Computed values

At the DFT-HSE06 level, the (010) surface of ZnBi2F8 in C2/m (7.3 Å film) shows an electron affinity of 2.66 eV.

According to DFT-HSE06, vanadium at the nickel position (site 1 of 2) in T′-La-438 (1/6 substitution) has an average DOS within approximately ±0.4 eV of the Fermi level of 0.047 states/eV per atom, a near-EF spin polarization of 91.80 %, a total magnetic moment per cell of 7 Bohr magnetons and a maximum local spin moment of 1.883 Bohr magnetons.

According to BEEF-vdW, tetragonal Ti-Bi compound Ti2Bi(100) in I4/mmm (6.1 Å thick) has a calculated Eg of 0.00 eV.

At the r2SCAN+D3(BJ) level, the (001) surface of K2CdSnS4 in I-42m (13.4 Å film) shows a VBM depth below vacuum of 6.19 eV.

According to r2SCAN+rVV10, tetragonal Mo-Co-Ni compound Mo2CoNi in P4/mmm has an average DOS within approximately ±0.4 eV of the Fermi level of 0.728 states/eV per atom, a near-EF spin polarization of 16.42 % and a maximum local spin moment of 1.249 Bohr magnetons.

At the MACE-MPA-0 (machine-learned potential) level, CdHgMgO3 in Cc shows a formation energy from the elements of -1.41 eV atom⁻¹.

According to DFT-PBEsol, silicon at the germanium position in cubic Fe2CoGe (iron cobalt germanide) in F-43m (1/8 substitution) has an energy of substitution of -0.87 eV.

At the PBEsol+DMFT level, TaCo2Te3 in P21/m shows a calculated Eg of 0.00 eV.

At the DFT-PBEsol level, rhombohedral GeSi3C(11-20) in R-3m (3.6 Å thick) shows a work function Φ of 4.35 eV.

At the DFT-HSE06 level, the neutral oxygen vacancy (next to 2 Si) in monoclinic SnGeSi2O8 in P2/m (48-atom cell, μi = μi(pure element)) (remark: doubtful: it includes the strain energy of another functional's geometry) shows a defect formation enthalpy ΔHf of 4.23 eV.

At the rVV10 level, a neutral Sb-on-Se antisite in Sb6S2Se2Te5 in P-1 (30-atom cell, from the pure elements) shows a defect formation enthalpy ΔHf of 1.15 eV.

At the SCAN level, H substituting for O (4-fold site) in fergusonite YNbO4 in C2/c (1 in 16) shows a total magnetic moment per cell of 1 Bohr magnetons and a maximum local spin moment of 0.708 Bohr magnetons.

At the DFT-HSE06 level, the (110) surface of tetragonal NbRu3Ge2 (niobium ruthenium germanide) in P4/mmm (4.2 Å thick) shows an average DOS within approximately ±0.2 eV of the Fermi level of 0.684 states/eV per atom.

According to SCAN+rVV10, monoclinic ZnHg2BeSeTe3 in Pm has a formation energy from the elements of -0.31 eV atom⁻¹.

At the DFT-PBEsol level, the (100) surface of tetragonal NpAu2Si2 (neptunium gold silicide) in I4/mmm (4.2 Å thick) shows a calculated Eg of 0.00 eV.

At the DFT-r2SCAN level, the (110) surface of FeCo2Pt3Ni2 in P4mm (9.4 Å film) shows an average DOS within approximately ±0.2 eV of the Fermi level of 0.773 states/eV per atom, a near-EF spin polarization of -61.48 % and a maximum local spin moment of 3.276 Bohr magnetons.